First-principles data

We ran r2SCAN+SOC on Se substituting for C (4-fold site) in Al8C3N4 [R-3m] (1 in 12) and found that its energy of substitution is 1.36 eV.